harmonic transition-state theory on rev-vdW-DF2 run on TaN(10-11) surface reaction TaNF4* → TaNF3* + F* (ε phase, N-terminated slab) (remark: this method missed its lab check on barriers) finished: 200 °C forward rate constant, log10(k/s⁻¹) = 10.2, 300 °C forward rate constant, log10(k/s⁻¹) = 10.6, 400 °C forward rate constant, log10(k/s⁻¹) = 11.0, common logarithm of the rate constant of the back reaction in s⁻¹ per site, at 300 °C and unit coverages = 0.9
LC-ωPBE-D3(BJ)/SMD//B3LYP-D4 run on aqueous cleavage of the Si-As bond of Si(OH)3-AsH2 (a cluster model of arsenic-doped silicon) by HF2⁻, 3 further explicit waters, etchant at 1 mol/L, associative path (remark: this method missed its lab check; the change with temperature is unreliable) finished: log10 of the reaction rate per bond in 1/s from the Eyring equation at 80 °C with 1 M etchant = 2.3
ωB97M-V//ωB97X-D3(BJ) run on electron-induced heterolytic cleavage ReO3H → ReO3⁻ + H⁺ in the gas phase (remark: not checked against measurements) finished: 0 K thermochemical threshold energy = 13.28 eV
HSE06-D3(BJ)//r2SCAN+rVV10 run on amorphous SiO2 with 4.1 OH per nm², reaction PH3 → PH2* + H* (with the H going to the surface's O, opening one of the surface's Si-O bonds), 1.45 nm² cell (remark: not checked against measurements; one patch of a glass that a learned potential made; the slab has a lower form) finished: energy change of reaction from isolated reactants to adsorbed products = 0.59 eV
r2SCAN+rVV10 run on hexagonal boron nitride, Sb_{B} finished: Bader charge of the Sb atom in charge state +2 = 2.53 e, Bader charge of the Sb atom in charge state +1 = 1.99 e, Bader charge of the Sb atom in charge state 0 = 1.72 e, Bader charge of the Sb atom in charge state -2 = 0.94 e
transition-state theory on r2SCAN+rVV10 run on clean TiN(100), reaction Ru(tmm)(CO)3 → Ru(tmm)(CO)2* + CO* (Ru(tmm)(CO)3 = tricarbonyl(trimethylenemethane)ruthenium) at a full inhibitor layer of benzenethiol (bound by PhSH → C6H5S* + ½ H2; 2.8 per nm²), 1.78 nm² cell, gas at 10 Pa (remark: not checked against measurements; a higher saddle may lie on the way; from a constrained structure, not a true saddle; its electronic state is in doubt; other bonds change too; the product can fall back, so it assumes a further step that takes 1 s; with estimated vibrations) finished: common logarithm of the net per-site reaction rate in s⁻¹ at 150 °C, competition from other reactions ignored = -15.1, common logarithm of the net per-site reaction rate in s⁻¹ at 250 °C, competition from other reactions ignored = -14.8, common logarithm of the net per-site reaction rate in s⁻¹ at 350 °C, competition from other reactions ignored = -14.6
rev-vdW-DF2 run on NiSi(010) surface step SiH3(ad) → SiH2(ad) + H(ad) (Ni/Si-terminated, cell edges b < a < c) (remark: this method missed its lab check; a pose with a barely broken bond is lower) finished: forward barrier E_a,fwd, referenced to the adsorbed reactant = 0.41 eV
DFT (r2SCAN) run on S occupying a Co site at the coincidence-site-lattice Σ5 (310)[001] symmetric tilt boundary in fluorite CoSi2, substituting for Co 0.2 Å from the boundary plane, one solute atom per 0.89 nm² (remark: not checked against measurements; the solute has traded sites with a host atom; the solute relaxes over 1 Å off that site) finished: energy change on moving the solute from a substitutional site in bulk CoSi2 to the segregation site = -0.82 eV
transition-state theory on HSE06-D3(BJ)//r2SCAN+rVV10 run on amorphous HfO2 with 6.7 OH per nm², tetrakis(dimethylamido)hafnium adsorbed on a full inhibitor layer of aniline (bound by aniline + OH* → C6H6N* + H2O; 4.2 per nm²), less one molecule per cell,, 1.19 nm² cell, gas at 10 Pa (remark: not checked against measurements; one patch of a glass that a learned potential made; with estimated vibrations) finished: log10(equilibrium coverage) of the molecularly adsorbed species at 250 °C, as a fraction of sites and with reactions neglected = -6.4
ωB97X-D3(BJ) run on gas-phase formation of Ir(CH3)(CO)4 and AlH(CH3)2 from IrH(CO)4 and Al(CH3)3 via ligand exchange finished: R_Ir–H (reacting bond in reactant 1) = 1.62 Å, Mayer bond order of the reacting Ir-H bond in the first reactant = 0.76, Hirshfeld charge of Ir in the first reactant = -0.02 e, reacting Al-C bond distance in reactant 2 = 1.96 Å, Mayer bond index for the Al-C bond that reacts in the second reactant = 1.05, Hirshfeld charge on Al in the second reactant = 0.59 e
DFT (r2SCAN) run on ruthenium monoaluminide (Pm-3m, cubic), unsupported (100) film with a thickness of 0.75 nm, made, 5 atomic layers, both faces Al-terminated, with 5.6 O atoms/nm² adsorbed in an ordered layer on the top face, 300 K, current along [011] (remark: not checked against measurements) finished: ballistic conductance normalised to width = 5.36 G₀/nm, ballistic electrical conductance divided by cross-section area = 0.557 ×10¹⁵ S/m², ballistic conductance per area normalized to the bulk value = 0.409, conductivity relative to bulk at the same constant relaxation time = 0.345, G_bal/G_bal,clean along the same crystal direction = 1.17
r2SCAN+rVV10 run on substitutional Be on the Al site at the 180° domain wall lying in the (10-10) plane of wurtzite AlN, the zigzag inversion boundary IDB*, charge -1, one defect per 93 Å² of wall (remark: not checked against measurements; uncorrected for its images' field, which can attract the wall) finished: defect–wall interaction energy, with attraction counted as positive = 0.159 eV, abs(ΔE) between the two domains = 0.000 eV